## SiO2/Si(001) stack, Si atom (bonded to 1 F at 1.58 Å and 3 O at 1.60 to 1.62 Å; bonded to the added F; 3.2 Å into the amorphous SiO2 from the interface) at a Si dangling bond (backed by three O) with added F (charge 0; 2.9 Å into the amorphous SiO2 from the interface) in a stack
HSE06 ΔSCF results
remark: atoms' shifts narrowly missed their lab check; one small model of the interface; the frozen core made Si's shifts 12% too large in test molecules
E_B(Si 2p, with defect) − E_B(Si 2p, same atom without defect): 1.06 eV